Relaxed structures from a DFT study of these cases:
- B on Si's site with added H near the interface of SiO2 on Si(001) (model 3)
- B on Si's site near the interface of SiO2 on Si(001) (model 3)

They can include metastable forms and reference structures, such as a clean host or a free molecule. Learned potentials proposed many of the starting structures, and made any amorphous part.

A periodic cell (BH7O69Si132, charge -1, net moment 1 μB), relaxed in r2SCAN:
209
Lattice="10.8886 0 0 0 10.8886 0 0.5359 0.1607 30.0152" pbc="T T T"
O 2.809 8.199 0.153
O 8.309 2.716 0.251
Si 1.653 7.112 0.622
Si 3.927 9.321 0.642
Si 1.28 1.298 0.733
Si 4.397 4.121 0.653
Si 7.242 1.574 0.793
Si 9.422 3.786 0.847
Si 7.446 7.393 0.793
Si 9.137 9.119 0.767
Si 2.815 5.425 1.868
Si 2.819 0.04 1.982
Si 8.318 5.53 1.991
Si 0.092 8.229 1.983
Si 5.567 8.222 1.97
Si 5.669 2.782 2.075
Si 8.292 10.863 2.124
Si 10.92 2.628 2.191
Si 4.206 1.399 3.336
Si 1.476 4.102 3.335
Si 4.207 6.777 3.298
Si 6.976 4.17 3.427
Si 9.705 6.823 3.386
Si 1.46 9.577 3.38
Si 6.831 9.582 3.433
Si 9.619 1.291 3.55
Si 2.843 2.753 4.706
Si 0.155 5.47 4.735
Si 5.554 5.482 4.749
Si 2.847 8.164 4.697
Si 8.271 8.186 4.718
Si 5.504 0.055 4.772
Si 8.281 2.753 4.807
Si 0.137 10.859 4.837
Si 1.5 1.383 6.109
Si 6.887 1.379 6.13
Si 4.198 4.102 6.093
Si 9.668 4.147 6.108
Si 1.489 6.824 6.116
Si 6.924 6.838 6.113
Si 4.197 9.525 6.115
Si 9.635 9.506 6.141
Si 0.146 2.791 7.421
Si 5.555 2.755 7.469
Si 2.858 5.463 7.468
Si 8.308 5.505 7.487
Si 10.961 8.128 7.504
Si 5.609 8.211 7.504
Si 8.207 10.838 7.465
Si 2.838 10.894 7.463
Si 9.399 1.61 8.593
Si 4.227 1.351 8.8
Si 1.489 4.102 8.83
Si 6.916 4.136 8.809
Si 4.24 6.815 8.835
Si 1.516 9.468 8.799
Si 9.513 6.935 8.957
Si 7.067 9.393 8.981
H 10.351 0.702 9.526
Si 10.982 5.472 10.145
B 8.294 8.145 10.117
Si 5.597 10.876 10.146
Si 2.877 2.716 10.166
Si 8.229 2.795 10.206
Si 5.634 5.51 10.19
Si 2.866 8.159 10.187
Si 0.318 10.561 10.44
Si 7.122 6.962 11.371
Si 9.461 9.274 11.386
Si 6.879 1.377 11.544
Si 4.27 4.096 11.522
Si 9.692 4.092 11.542
Si 1.499 6.758 11.52
Si 4.211 9.579 11.529
Si 1.565 1.324 11.561
Si 8.239 10.788 12.748
Si 11.064 2.688 12.848
Si 10.921 8.063 12.804
Si 5.644 8.2 12.756
Si 2.918 5.434 12.878
Si 8.324 5.5 12.857
Si 5.571 2.768 12.974
Si 2.89 10.91 12.979
Si 9.611 1.263 14.028
Si 1.42 9.411 14.09
Si 1.575 4.036 14.216
Si 4.321 6.881 14.157
Si 6.899 9.517 14.232
Si 6.991 4.174 14.29
Si 9.675 6.761 14.333
Si 4.233 1.406 14.396
Si 10.9 10.726 15.37
Si 8.385 2.654 15.47
Si 2.826 8.15 15.469
Si 11.11 5.361 15.588
Si 5.78 5.745 15.629
Si 8.273 8.185 15.627
Si 5.606 10.886 15.674
Si 3.058 2.965 15.755
O 1.08 0.853 16.096
Si 10.109 3.607 16.753
Si 7.285 1.147 16.903
Si 4.231 4.626 16.851
Si 1.805 6.549 16.865
Si 4.002 9.609 16.854
Si 9.413 9.748 16.891
Si 0.829 1.986 17.223
O 2.341 2.594 17.246
Si 6.918 7.127 17.239
O 3.033 5.61 17.423
O 8.377 10.917 17.431
H 3.094 10.534 17.591
O 5.024 4.008 18.139
H 9.68 3.972 18.118
O 6.777 2.001 18.207
O 1.087 7.212 18.176
O 9.996 8.994 18.236
Si 5.372 8.523 18.359
O 11.215 1.203 18.552
Si 6.324 3.403 18.869
O 7.564 4.457 18.915
O 9.573 6.427 18.941
Si 10.63 7.668 18.931
Si 7.99 6.027 19.115
O 5.98 9.806 19.224
O 4.762 7.509 19.519
Si 10.924 1.214 20.132
O 5.857 3.108 20.376
O 11.057 8.1 20.437
O 9.334 1.153 20.497
O 0.668 2.576 20.702
O 7.728 6.328 20.714
Si 5.651 10.386 20.704
O 0.703 10.75 20.746
O 4.668 0.778 20.751
O 3.264 2.95 21.007
Si 4.56 7.657 21.121
Si 4.728 2.33 21.218
O 1.593 4.944 21.416
Si 10.936 9.407 21.379
O 7.038 10.87 21.357
O 3.037 7.249 21.485
O 4.916 9.191 21.53
Si 8.598 0.221 21.612
Si 1.793 3.324 21.575
O 9.353 9.678 21.627
O 5.518 6.674 21.968
Si 7.016 6.109 22.157
Si 2.335 6.059 22.324
O 6.986 4.55 22.626
O 5.219 2.509 22.757
O 0.781 9.144 22.787
O 8.753 0.924 23.054
O 1.554 2.805 23.085
O 3.482 5.239 23.121
O 1.349 6.678 23.439
O 7.713 6.956 23.355
Si 6.21 3.49 23.587
H 2.004 3.229 23.823
Si 0.665 8.045 23.961
O 10.021 7.721 24.268
O 7.225 2.556 24.428
Si 8.1 1.196 24.497
O 5.345 4.34 24.662
Si 3.932 5.112 24.658
Si 8.574 7.207 24.702
O 7.186 10.802 24.933
O 2.753 4.213 25.328
O 4.067 6.568 25.331
O 1.357 8.603 25.291
O 9.332 1.434 25.518
O 8.704 5.805 25.521
O 7.948 8.36 25.664
O 5.433 8.834 25.741
Si 6.883 9.555 25.935
H 2.822 10.583 25.87
O 0.761 2.698 26.172
Si 4.544 7.656 26.436
Si 2.135 9.424 26.448
Si 10.157 2.234 26.648
Si 2.041 3.57 26.631
O 9.348 3.605 26.984
Si 8.968 5.186 26.997
O 3.239 8.383 27.064
O 3.128 2.615 27.343
O 5.299 4.15 27.428
O 6.935 10.18 27.435
O 5.404 6.831 27.543
O 1.64 4.782 27.611
O 1.08 9.948 27.559
O 10.194 6.025 27.678
O 5.38 1.442 27.751
O 7.609 5.364 27.845
O 10.347 1.187 27.874
Si 4.577 2.817 28.03
Si 6.025 5.443 28.118
Si 6.155 0.225 28.51
Si 0.575 5.53 28.57
Si 11.018 10.769 28.584
O 9.906 9.757 29.198
O 1.366 6.733 29.303
O 5.095 10.184 29.307
H 7.694 7.323 29.372
O 7.213 0.924 29.502
O 4.42 3.116 29.612
O 10.887 4.452 29.615
O 5.762 5.359 29.719
H 2.345 2.41 29.768
O 0.966 0.355 29.875

A periodic cell (BH7O69Si132), relaxed in r2SCAN:
209
Lattice="10.8886 0 0 0 10.8886 0 0.5359 0.1607 30.0152" pbc="T T T"
O 8.328 2.697 0.25
O 2.823 8.184 0.155
Si 4.414 4.102 0.637
Si 1.669 7.092 0.609
Si 3.942 9.307 0.63
Si 1.298 1.277 0.722
Si 7.257 1.555 0.778
Si 9.444 3.765 0.835
Si 7.469 7.367 0.778
Si 9.156 9.091 0.754
Si 2.832 5.403 1.852
Si 5.591 8.203 1.947
Si 2.841 0.024 1.979
Si 8.336 5.505 1.981
Si 0.109 8.199 1.98
Si 5.687 2.764 2.065
Si 8.308 10.835 2.103
Si 0.053 2.608 2.18
Si 4.239 1.377 3.339
Si 1.502 4.076 3.323
Si 4.238 6.754 3.267
Si 6.997 4.147 3.418
Si 9.726 6.783 3.384
Si 1.476 9.556 3.365
Si 6.849 9.56 3.419
Si 9.642 1.253 3.525
Si 2.866 2.73 4.699
Si 0.176 5.423 4.737
Si 5.571 5.463 4.733
Si 2.89 8.15 4.654
Si 8.29 8.159 4.698
Si 5.543 0.034 4.782
Si 8.297 2.704 4.78
Si 0.154 10.836 4.828
Si 1.516 1.365 6.099
Si 4.223 4.084 6.082
Si 9.703 4.05 6.094
Si 1.551 6.796 6.058
Si 6.931 6.831 6.094
Si 4.213 9.507 6.104
Si 9.624 9.495 6.124
Si 6.928 1.357 6.152
Si 8.277 5.399 7.403
Si 0.178 8.166 7.409
Si 0.149 2.698 7.476
Si 5.57 2.74 7.468
Si 2.882 5.45 7.457
Si 5.611 8.196 7.504
Si 8.276 10.848 7.52
Si 2.849 10.878 7.454
Si 9.822 6.63 8.651
Si 4.214 1.359 8.797
Si 9.652 1.351 8.838
Si 1.532 4.057 8.802
Si 6.936 4.093 8.836
Si 4.23 6.82 8.831
Si 1.474 9.532 8.825
Si 6.998 9.462 8.974
H 8.872 7.575 9.54
Si 2.885 2.713 10.181
Si 8.286 2.725 10.2
Si 11.066 5.383 10.188
Si 5.633 5.508 10.195
Si 2.847 8.188 10.181
Si 10.959 10.835 10.2
Si 5.558 10.918 10.168
B 8.1 8.341 10.313
Si 7.041 6.974 11.443
Si 9.465 9.409 11.41
Si 1.484 1.344 11.513
Si 4.255 4.115 11.534
Si 1.494 6.794 11.528
Si 4.177 9.605 11.537
Si 6.86 1.407 11.56
Si 9.652 4.095 11.557
Si 10.895 8.103 12.789
Si 5.582 8.236 12.804
Si 8.198 10.836 12.8
Si 11.046 2.715 12.863
Si 2.901 5.46 12.891
Si 8.301 5.523 12.876
Si 5.55 2.794 12.99
Si 2.825 10.938 12.952
Si 9.585 1.309 14.057
Si 1.389 9.438 14.095
Si 1.554 4.063 14.226
Si 4.281 6.902 14.192
Si 6.965 4.199 14.312
Si 9.653 6.801 14.328
Si 6.866 9.541 14.261
Si 4.186 1.424 14.381
Si 10.87 10.756 15.382
Si 8.36 2.692 15.502
Si 2.791 8.184 15.487
Si 11.088 5.395 15.587
Si 5.757 5.771 15.648
Si 8.251 8.208 15.639
Si 5.558 10.914 15.681
Si 3.036 2.987 15.761
O 1.061 0.883 16.089
Si 10.095 3.643 16.769
Si 7.247 1.172 16.913
Si 4.208 4.646 16.866
Si 1.778 6.576 16.874
Si 3.971 9.633 16.879
Si 9.387 9.775 16.906
Si 0.81 2.007 17.23
O 2.322 2.615 17.249
Si 6.901 7.146 17.252
O 3.005 5.631 17.419
O 8.335 10.934 17.426
H 3.061 10.558 17.611
H 9.684 4.018 18.135
O 6.737 2.018 18.214
O 4.996 4.03 18.153
O 1.06 7.238 18.179
O 9.969 9.016 18.243
Si 5.356 8.542 18.373
O 11.185 1.211 18.544
Si 6.297 3.423 18.884
O 7.543 4.47 18.904
O 9.552 6.448 18.938
Si 10.605 7.691 18.943
Si 7.974 6.036 19.125
O 5.966 9.826 19.226
O 4.76 7.517 19.524
Si 10.912 1.226 20.132
O 5.839 3.131 20.39
O 11.04 8.118 20.442
O 9.323 1.165 20.5
O 0.663 2.593 20.679
O 7.718 6.328 20.719
Si 5.645 10.399 20.715
O 0.697 10.764 20.742
O 4.665 0.791 20.759
O 3.253 2.954 21.023
Si 4.558 7.663 21.131
Si 4.718 2.339 21.235
O 1.587 4.956 21.407
Si 10.934 9.426 21.39
O 7.036 10.876 21.361
O 3.035 7.255 21.484
O 4.915 9.198 21.534
Si 8.592 0.237 21.623
Si 1.777 3.336 21.572
O 9.353 9.697 21.647
O 5.515 6.679 21.976
Si 7.011 6.107 22.168
Si 2.331 6.064 22.322
O 6.986 4.548 22.632
O 5.217 2.511 22.77
O 0.792 9.155 22.788
O 8.745 0.949 23.058
O 1.514 2.817 23.078
O 3.477 5.238 23.116
O 1.348 6.684 23.438
O 7.718 6.954 23.359
Si 6.211 3.492 23.599
H 1.973 3.226 23.819
Si 0.67 8.053 23.959
O 10.024 7.735 24.262
Si 8.094 1.198 24.507
O 7.217 2.558 24.45
O 5.345 4.351 24.666
Si 3.925 5.109 24.653
Si 8.585 7.205 24.701
O 7.186 10.794 24.928
O 2.753 4.196 25.317
O 4.049 6.563 25.334
O 1.364 8.605 25.292
O 9.323 1.422 25.535
O 8.728 5.801 25.517
O 7.954 8.351 25.669
O 5.438 8.82 25.732
Si 6.886 9.544 25.925
H 2.837 10.585 25.863
O 0.765 2.677 26.168
Si 4.545 7.649 26.43
Si 2.15 9.426 26.441
Si 2.043 3.555 26.62
Si 10.161 2.223 26.652
O 9.362 3.6 26.992
Si 8.977 5.18 26.992
O 3.249 8.386 27.068
O 3.129 2.604 27.343
O 5.302 4.139 27.424
O 6.939 10.165 27.43
O 5.403 6.821 27.54
O 1.642 4.771 27.596
O 1.1 9.952 27.56
O 5.387 1.431 27.741
O 10.194 6.019 27.692
O 7.612 5.357 27.834
O 10.357 1.182 27.887
Si 4.582 2.804 28.018
Si 6.029 5.434 28.104
Si 6.161 0.215 28.495
Si 0.585 5.518 28.56
Si 11.031 10.76 28.581
O 9.927 9.733 29.193
O 1.381 6.717 29.298
O 5.102 10.178 29.304
H 7.721 7.289 29.36
O 7.22 0.911 29.493
O 4.434 3.095 29.607
O 10.914 4.438 29.617
O 5.774 5.345 29.711
H 2.362 2.382 29.751
O 0.97 0.33 29.89

A periodic cell (BH7O69Si132), relaxed in r2SCAN:
209
Lattice="10.8886 0 0 0 10.8886 0 0.5359 0.1607 30.0152" pbc="T T T"
O 8.314 2.709 0.25
O 2.811 8.194 0.156
Si 4.4 4.115 0.641
Si 1.655 7.104 0.611
Si 3.931 9.315 0.633
Si 1.282 1.288 0.727
Si 7.245 1.566 0.78
Si 9.429 3.779 0.836
Si 7.448 7.384 0.787
Si 9.139 9.111 0.761
Si 2.818 5.418 1.859
Si 2.827 0.034 1.979
Si 8.321 5.52 1.982
Si 0.095 8.217 1.978
Si 5.57 8.214 1.962
Si 5.673 2.776 2.064
Si 8.294 10.856 2.115
Si 10.924 2.622 2.185
Si 4.222 1.39 3.334
Si 1.483 4.093 3.326
Si 4.21 6.768 3.289
Si 6.978 4.162 3.418
Si 9.71 6.806 3.38
Si 1.464 9.567 3.369
Si 6.837 9.571 3.424
Si 9.624 1.281 3.541
Si 2.853 2.745 4.696
Si 0.165 5.458 4.733
Si 5.556 5.475 4.74
Si 2.85 8.157 4.686
Si 8.275 8.171 4.707
Si 5.518 0.042 4.774
Si 8.286 2.745 4.798
Si 0.141 10.849 4.824
Si 1.502 1.375 6.092
Si 6.897 1.378 6.135
Si 4.202 4.097 6.085
Si 9.661 4.146 6.102
Si 1.491 6.821 6.11
Si 6.922 6.832 6.104
Si 4.194 9.521 6.108
Si 9.642 9.493 6.125
Si 0.157 2.787 7.414
Si 5.553 2.75 7.467
Si 2.859 5.459 7.462
Si 8.306 5.507 7.484
Si 10.957 8.117 7.501
Si 5.604 8.205 7.497
Si 8.222 10.809 7.473
Si 2.841 10.898 7.459
Si 9.435 1.57 8.611
Si 4.227 1.35 8.801
Si 1.488 4.106 8.83
Si 6.914 4.135 8.804
Si 4.235 6.814 8.828
Si 1.505 9.475 8.789
Si 9.509 6.93 8.959
Si 7.054 9.384 8.983
H 10.47 0.841 9.556
Si 10.979 5.473 10.146
B 8.286 8.14 10.117
Si 5.591 10.874 10.148
Si 2.881 2.719 10.167
Si 8.233 2.786 10.216
Si 5.632 5.509 10.197
Si 2.864 8.159 10.194
Si 0.283 10.598 10.429
Si 7.117 6.959 11.377
Si 9.435 9.288 11.381
Si 6.868 1.373 11.548
Si 4.266 4.1 11.53
Si 9.695 4.095 11.547
Si 1.497 6.755 11.523
Si 4.213 9.577 11.535
Si 1.567 1.341 11.575
Si 10.924 8.073 12.798
Si 5.641 8.198 12.767
Si 8.226 10.794 12.764
Si 11.057 2.693 12.866
Si 2.916 5.439 12.888
Si 8.319 5.499 12.863
Si 5.569 2.772 12.981
Si 2.891 10.905 12.987
Si 9.601 1.269 14.038
Si 1.415 9.417 14.101
Si 1.571 4.045 14.227
Si 4.317 6.883 14.167
Si 6.889 9.52 14.243
Si 6.984 4.179 14.302
Si 9.665 6.776 14.328
Si 4.226 1.414 14.401
Si 10.893 10.736 15.379
Si 8.378 2.662 15.481
Si 2.824 8.155 15.476
Si 11.105 5.378 15.588
Si 5.777 5.753 15.641
Si 8.268 8.194 15.634
Si 5.594 10.89 15.68
Si 3.052 2.972 15.765
O 1.074 0.874 16.084
Si 10.105 3.622 16.756
Si 7.274 1.154 16.911
Si 4.228 4.631 16.864
Si 1.799 6.559 16.872
Si 3.994 9.615 16.865
Si 9.409 9.756 16.902
Si 0.822 1.994 17.229
Si 6.918 7.133 17.249
O 2.335 2.599 17.251
O 3.024 5.614 17.421
O 8.365 10.921 17.427
H 3.079 10.543 17.587
O 5.019 4.015 18.147
H 9.673 3.993 18.116
O 6.765 2.008 18.207
O 1.081 7.225 18.175
O 9.989 8.999 18.24
Si 5.37 8.53 18.37
O 11.196 1.199 18.542
Si 6.319 3.409 18.88
O 7.561 4.461 18.908
O 9.571 6.432 18.939
Si 10.626 7.676 18.942
Si 7.992 6.027 19.125
O 5.975 9.817 19.222
O 4.765 7.51 19.52
Si 10.924 1.219 20.131
O 5.858 3.114 20.385
O 11.056 8.107 20.441
O 9.335 1.161 20.501
O 0.678 2.585 20.674
O 7.729 6.325 20.718
Si 5.652 10.392 20.709
O 0.706 10.756 20.741
O 4.67 0.784 20.754
O 3.267 2.957 21.01
Si 4.562 7.658 21.127
Si 4.728 2.333 21.229
O 1.594 4.951 21.407
Si 10.941 9.417 21.386
O 7.043 10.872 21.353
O 3.039 7.252 21.482
O 4.921 9.192 21.528
Si 8.6 0.23 21.619
Si 1.791 3.332 21.566
O 9.359 9.688 21.634
O 5.52 6.673 21.968
Si 7.017 6.106 22.165
Si 2.335 6.061 22.322
O 6.988 4.548 22.63
O 5.221 2.509 22.765
O 0.79 9.151 22.79
O 8.75 0.935 23.057
O 1.536 2.807 23.071
O 3.481 5.238 23.117
O 1.351 6.682 23.437
O 7.717 6.956 23.357
Si 6.213 3.491 23.595
H 1.987 3.221 23.814
Si 0.669 8.048 23.961
O 10.024 7.727 24.266
O 7.223 2.557 24.441
Si 8.096 1.196 24.503
O 5.345 4.346 24.665
Si 3.927 5.109 24.654
Si 8.581 7.207 24.702
O 7.183 10.798 24.929
O 2.752 4.2 25.319
O 4.053 6.563 25.335
O 1.361 8.604 25.294
O 9.325 1.424 25.53
O 8.713 5.803 25.519
O 7.951 8.356 25.667
O 5.434 8.825 25.733
Si 6.882 9.548 25.927
H 2.823 10.588 25.872
O 0.76 2.687 26.167
Si 4.542 7.652 26.432
Si 2.14 9.425 26.447
Si 10.158 2.229 26.649
Si 2.039 3.562 26.621
O 9.354 3.602 26.99
Si 8.969 5.182 26.994
O 3.244 8.387 27.069
O 3.122 2.61 27.346
O 5.296 4.145 27.428
O 6.932 10.171 27.431
O 5.401 6.827 27.542
O 1.637 4.777 27.6
O 1.087 9.946 27.565
O 5.379 1.438 27.75
O 10.188 6.023 27.688
O 7.608 5.359 27.842
O 10.354 1.187 27.884
Si 4.574 2.812 28.023
Si 6.024 5.44 28.109
Si 6.155 0.22 28.499
Si 0.577 5.525 28.561
Si 11.021 10.765 28.583
O 9.909 9.749 29.198
O 1.37 6.725 29.299
O 5.098 10.181 29.308
H 7.697 7.31 29.368
O 7.214 0.914 29.497
O 4.419 3.108 29.611
O 10.903 4.447 29.618
O 5.764 5.355 29.715
H 2.346 2.398 29.759
O 0.962 0.339 29.889

A periodic cell (BH7O69Si132), relaxed in r2SCAN:
209
Lattice="10.8886 0 0 0 10.8886 0 0.5359 0.1607 30.0152" pbc="T T T"
O 8.322 2.682 0.245
O 2.808 8.177 0.153
Si 4.404 4.106 0.645
Si 1.655 7.089 0.616
Si 3.926 9.301 0.628
Si 1.279 1.278 0.724
Si 7.247 1.549 0.781
Si 9.432 3.756 0.83
Si 7.451 7.365 0.785
Si 9.142 9.092 0.763
Si 2.819 5.404 1.865
Si 2.818 0.019 1.972
Si 8.323 5.493 1.972
Si 0.097 8.199 1.987
Si 5.567 8.196 1.951
Si 5.681 2.765 2.067
Si 8.297 10.838 2.115
Si 0.041 2.613 2.188
Si 4.211 1.381 3.317
Si 1.486 4.081 3.338
Si 4.212 6.757 3.29
Si 6.99 4.146 3.427
Si 9.719 6.761 3.372
Si 1.461 9.56 3.377
Si 6.834 9.551 3.412
Si 9.627 1.268 3.538
Si 2.857 2.732 4.702
Si 5.561 5.461 4.739
Si 2.849 8.146 4.685
Si 8.266 8.121 4.672
Si 5.496 10.91 4.745
Si 8.304 2.727 4.81
Si 0.164 5.427 4.759
Si 0.139 10.85 4.836
Si 1.516 1.369 6.113
Si 6.858 1.371 6.098
Si 4.213 4.087 6.091
Si 1.493 6.815 6.114
Si 6.931 6.808 6.107
Si 9.643 9.427 6.077
Si 4.193 9.509 6.105
Si 9.677 4.105 6.153
Si 8.052 10.625 7.319
Si 5.562 2.743 7.482
Si 0.222 2.793 7.475
Si 2.889 5.48 7.459
Si 8.323 5.498 7.498
Si 10.968 8.119 7.51
Si 5.61 8.196 7.487
Si 2.85 10.883 7.464
H 9.094 0.794 7.924
Si 4.223 1.353 8.808
Si 1.541 4.149 8.848
Si 6.949 4.113 8.813
Si 4.243 6.829 8.842
Si 1.469 9.524 8.802
Si 9.519 6.936 8.968
Si 7.039 9.363 9.019
Si 9.884 1.573 9.063
B 8.302 8.149 10.131
Si 2.893 2.735 10.186
Si 5.654 5.506 10.198
Si 10.993 5.489 10.16
Si 2.847 8.194 10.185
Si 5.595 10.895 10.16
Si 8.27 2.787 10.254
Si 11.016 10.8 10.254
Si 7.122 6.973 11.383
Si 9.463 9.339 11.356
Si 1.528 1.353 11.538
Si 4.279 4.115 11.538
Si 1.503 6.783 11.531
Si 4.205 9.595 11.536
Si 6.882 1.384 11.569
Si 9.703 4.13 11.582
Si 10.92 8.108 12.786
Si 5.637 8.214 12.765
Si 8.235 10.797 12.77
Si 11.07 2.713 12.874
Si 2.922 5.458 12.89
Si 8.32 5.531 12.882
Si 5.573 2.788 12.99
Si 2.867 10.934 12.962
Si 9.605 1.286 14.039
Si 1.413 9.44 14.094
Si 1.578 4.065 14.232
Si 4.32 6.9 14.17
Si 6.888 9.532 14.244
Si 6.989 4.196 14.309
Si 9.676 6.81 14.328
Si 4.213 1.426 14.391
Si 10.895 10.753 15.382
Si 8.384 2.678 15.484
Si 2.823 8.176 15.47
Si 11.106 5.399 15.586
Si 5.778 5.768 15.644
Si 8.269 8.211 15.638
Si 5.588 10.906 15.673
Si 3.056 2.987 15.769
O 1.077 0.89 16.088
Si 10.11 3.641 16.757
Si 7.27 1.171 16.905
Si 4.228 4.649 16.868
Si 1.799 6.579 16.868
Si 3.994 9.628 16.865
Si 9.406 9.775 16.904
Si 0.825 2.01 17.232
O 2.338 2.614 17.256
Si 6.92 7.144 17.251
O 3.024 5.635 17.419
O 8.359 10.939 17.427
H 3.081 10.555 17.592
H 9.679 4.011 18.117
O 6.755 2.023 18.2
O 5.017 4.04 18.156
O 1.079 7.247 18.17
O 9.983 9.016 18.244
Si 5.369 8.538 18.369
O 11.196 1.213 18.543
Si 6.316 3.423 18.881
O 7.563 4.469 18.911
O 9.572 6.446 18.939
Si 10.624 7.691 18.939
Si 7.994 6.036 19.126
O 5.974 9.825 19.223
O 4.765 7.518 19.519
Si 10.921 1.228 20.131
O 5.856 3.119 20.385
O 11.058 8.117 20.44
O 9.332 1.168 20.499
O 0.672 2.594 20.679
O 7.732 6.331 20.72
Si 5.65 10.398 20.709
O 0.703 10.766 20.743
O 4.667 0.789 20.755
O 3.264 2.962 21.009
Si 4.564 7.663 21.126
Si 4.725 2.339 21.227
O 1.592 4.957 21.409
Si 10.939 9.425 21.385
O 7.04 10.88 21.355
O 3.041 7.255 21.484
O 4.922 9.197 21.53
Si 8.598 0.235 21.616
Si 1.789 3.337 21.568
O 9.356 9.694 21.631
O 5.522 6.677 21.968
Si 7.018 6.109 22.165
Si 2.336 6.066 22.323
O 6.989 4.55 22.63
O 5.217 2.514 22.765
O 0.785 9.157 22.791
O 8.749 0.938 23.057
O 1.536 2.812 23.073
O 3.479 5.239 23.12
O 1.353 6.688 23.438
O 7.719 6.955 23.359
Si 6.212 3.493 23.594
H 1.992 3.223 23.814
Si 0.669 8.053 23.961
O 10.025 7.727 24.271
O 7.219 2.556 24.441
Si 8.093 1.194 24.501
O 5.348 4.35 24.666
Si 3.927 5.106 24.656
Si 8.582 7.205 24.704
O 7.18 10.795 24.927
O 2.756 4.19 25.321
O 4.047 6.559 25.34
O 1.362 8.61 25.294
O 9.32 1.42 25.53
O 8.715 5.802 25.523
O 7.95 8.354 25.669
O 5.432 8.819 25.732
Si 6.88 9.545 25.924
H 2.826 10.59 25.881
O 0.758 2.678 26.171
Si 4.539 7.649 26.433
Si 2.141 9.425 26.449
Si 10.153 2.222 26.65
Si 2.037 3.556 26.621
O 9.352 3.596 26.992
Si 8.965 5.176 26.996
O 3.243 8.385 27.071
O 3.117 2.605 27.355
O 5.288 4.14 27.432
O 6.928 10.167 27.429
O 5.399 6.824 27.545
O 1.634 4.777 27.592
O 1.087 9.942 27.57
O 10.18 6.015 27.699
O 5.376 1.433 27.752
O 7.602 5.35 27.841
O 10.344 1.176 27.883
Si 4.569 2.806 28.028
Si 6.019 5.434 28.11
Si 6.149 0.21 28.498
Si 0.574 5.512 28.562
Si 11.014 10.756 28.584
O 9.909 9.732 29.2
O 1.364 6.71 29.309
O 5.089 10.171 29.302
H 7.707 7.293 29.365
O 7.207 0.897 29.502
O 4.421 3.098 29.618
O 10.908 4.423 29.612
O 5.761 5.349 29.717
H 2.346 2.385 29.755
O 0.946 0.335 29.893
